Calculated properties

We ran PBE0-D3(BJ)//ωB97X-D3(BJ) on the gas-phase formation of Zr(HCOO)Cl3 and HCl from ZrCl4 and HCOOH by protonolysis (remark: the same calculation in ωB97M-V missed its lab check on transition metals' reaction enthalpies) and found that its heat of reaction ΔH at 298 K is 7.3 kJ/mol.
When the gas-phase reaction Ru(CH2CHCH2)2(cod) → Ru(cod) + CH2CHCH2CH2CHCH2 (cod: 1,5-cyclooctadiene) is calculated with r²SCAN-D4//PBE0-D3(BJ) (remark: not checked against measurements), the ΔH_rxn at 298 K is 291.0 kJ/mol.
When the bimolecular gas-phase abstraction step CH3 + SiBr4 → CH3Br + SiBr3 is calculated with ωB97M-V//ωB97X-D3(BJ), the heat of reaction ΔH at 298 K is 77.7 kJ/mol, the ΔrG(100 °C, 1 bar) is 66.8 kJ/mol, the ΔrG(200 °C, 1 bar) is 64.1 kJ/mol, the ΔrG(300 °C, 1 bar) is 61.6 kJ/mol and the ΔrG(400 °C, 1 bar) is 59.2 kJ/mol.
When the homogeneous gas reaction MoO2F2 + N2H4 → MoO(NH2NH)(OH)F2 (addition route) is calculated with r²SCAN-D4//ωB97X-D3(BJ) (remark: not checked against measurements), the heat of reaction ΔH at 298 K is -65.7 kJ/mol.
We ran CCSD(T)//PBE0-D3(BJ) on the gas-phase reaction GeCl3(NHiPr) → GeHCl3 + HN=CMe2 (remark: not checked against measurements) and found that its heat of reaction at 298 K (ΔH, negative if exothermic) is 104.2 kJ/mol.
We ran r²SCAN-D4//ωB97X-D3(BJ) on the gas-phase formation of MoO(HCOO)Cl3 and HCl from MoOCl4 and HCOOH by protonolysis (remark: the same calculation in ωB97M-V missed its lab check on transition metals' reaction enthalpies) and found that its heat of reaction ΔH at 298 K is -0.3 kJ/mol.
We ran optB88-vdW//PBE0-D3(BJ) on the gas-phase reaction Ni(EtCp)2 → Ni(EtCp)(CH3) + cyclo[C(CH2)CHCHCHCH] (remark: not checked against measurements) and found that its ΔH_rxn at 298 K is 239.2 kJ/mol.
We ran optB88-vdW//PBE0-D3(BJ) on the gas-phase reaction Ti(CH3)Cl3 → Ti(CH3)Cl2 + Cl (remark: not checked against measurements) and found that its ΔH_rxn at 298 K is 441.7 kJ/mol.
When the gas-phase reaction BiMe3 + NH3 → BiMe2(NH2) + CH4 is calculated with ωB97M(2)//PBE0-D3(BJ) (remark: not checked against measurements), the heat of reaction at 298 K (ΔH, negative if exothermic) is -11.1 kJ/mol.
When the gas-phase formation of WO(NH2NH)F3 and HF from WOF4 and N2H4 by protonolysis is calculated with PBE0-D3(BJ)//ωB97X-D3(BJ) (remark: the same calculation in ωB97M-V missed its lab check on transition metals' reaction enthalpies), the heat of reaction ΔH at 298 K is 11.4 kJ/mol.
When the gas-phase ligand exchange TaBr5 + Si2H6 → TaHBr4 + SiH3SiH2Br is calculated with ωB97M-V//ωB97X-D3(BJ) (remark: not checked against measurements), the heat of reaction ΔH at 298 K is 22.4 kJ/mol, the ΔrG(100 °C, 1 bar) is 11.4 kJ/mol, the ΔrG(200 °C, 1 bar) is 8.5 kJ/mol, the ΔrG(300 °C, 1 bar) is 5.7 kJ/mol and the ΔrG(400 °C, 1 bar) is 2.8 kJ/mol.
When the gas-phase reaction GaH2(tBu) → GaH3 + Me2C=CH2 is calculated with PBE0-D3(BJ) (remark: not checked against measurements), the heat of reaction at 298 K (ΔH, negative if exothermic) is 89.9 kJ/mol and the ΔS_rxn at 298 K and 1 bar is 130 J/(mol K).
When the gas-phase reaction chd → cyclo[CH2CHCHCHCHCH] + H (chd: 1,3-cyclohexadiene) is calculated with r²SCAN+rVV10//PBE0-D3(BJ), the ΔH_rxn at 298 K is 284.4 kJ/mol.
We ran r²SCAN-D4//ωB97X-D3(BJ) on TaCl5 + AlI3 → TaCl4I + AlClI2 (gas-phase ligand exchange) (remark: not checked against measurements) and found that its heat of reaction ΔH at 298 K is 4.5 kJ/mol.
We ran ωB97M-V//PBE0-D3(BJ) on the gas-phase reaction GeMe3(tBu) → GeHMe3 + Me2C=CH2 (remark: not checked against measurements) and found that its heat of reaction at 298 K (ΔH, negative if exothermic) is 96.7 kJ/mol, its Gibbs free energy of reaction at 298 K and 1 bar is 44 kJ/mol, its Gibbs free energy of reaction at 500 K and 1 bar is 7 kJ/mol and its Gibbs free energy of reaction at 700 K and 1 bar is -29 kJ/mol.
When the abstraction reaction RhCl(PF3)2 + H → Rh(PF3)2 + HCl in the gas phase is calculated with PBE0-D3(BJ)//ωB97X-D3(BJ) (remark: the same calculation in ωB97M-V missed its lab check on transition metals' reaction enthalpies), the heat of reaction ΔH at 298 K is -69.5 kJ/mol.
When the gas-phase reaction SiCl3CH3 → SiCl2CH3 + Cl is calculated with r²SCAN+rVV10//PBE0-D3(BJ) (remark: not checked against measurements), the ΔH_rxn at 298 K is 457.5 kJ/mol.
We ran CCSD(T)//ωB97X-D3(BJ) on the gas-phase ligand exchange TiBr4 + SiH2Cl2 → TiHBr3 + SiHBrCl2 (remark: not checked against measurements) and found that its heat of reaction ΔH at 298 K is 93.4 kJ/mol.
We ran PW6B95-D3(BJ)//ωB97X-D3(BJ) on the gas-phase reaction Ti(N(CH3)2)4 + C6H5OH → Ti(OC6H5)(N(CH3)2)3 + HN(CH3)2 (second reactant: a molecular model of a phenolic hydroxyl; surface modeled: an oxidised carbon mask, or a resist) (remark: not checked against measurements) and found that its heat of reaction ΔH at 298 K is -76.4 kJ/mol.
When the gas-phase formation of SiH(CH3)2(OCH3) and CH4 from SiH(CH3)3 and CH3OH by protonolysis is calculated with CCSD(T)//ωB97X-D3(BJ), the heat of reaction ΔH at 298 K is -106.7 kJ/mol.
When the gas-phase reaction Al(CH3CH(CH3)O)(CH3)2 + Si(NH2)4 → Al(NHSi(NH2)3)(CH3)2 + CH3CH(CH3)OH (second reactant: a molecular model of an amino group; surface modeled: silicon nitride) is calculated with CCSD(T)//ωB97X-D3(BJ) (remark: not checked against measurements; the new group bends back onto the metal, which a surface may not allow), the heat of reaction ΔH at 298 K is -12.6 kJ/mol.
When GaF3 + Al(CH3)2Cl → GaClF2 + Al(CH3)2F (gas-phase ligand exchange) is calculated with CCSD(T)//ωB97X-D3(BJ) (remark: not checked against measurements), the heat of reaction ΔH at 298 K is -58.8 kJ/mol.
We ran r²SCAN-D4//PBE0-D3(BJ) on the gas-phase reaction InH2I → InH + HI (remark: not checked against measurements) and found that its heat of reaction at 298 K (ΔH, negative if exothermic) is 161.2 kJ/mol.
We ran ωB97M-V//ωB97X-D3(BJ) on the gas-phase reaction Hf(CH3)2Cp2 + SiF(OH)(OSiH3)2 → Hf(OSiF(OSiH3)2)(CH3)2Cp + CpH (second reactant: a molecular model of a silanol beside a fluoride; surface modeled: silica) (remark: not checked against measurements) and found that its heat of reaction ΔH at 298 K is -14.3 kJ/mol, its ΔrG(100 °C, 1 bar) is -14.7 kJ/mol, its ΔrG(200 °C, 1 bar) is -13.7 kJ/mol, its ΔrG(300 °C, 1 bar) is -12.4 kJ/mol and its ΔrG(400 °C, 1 bar) is -10.9 kJ/mol.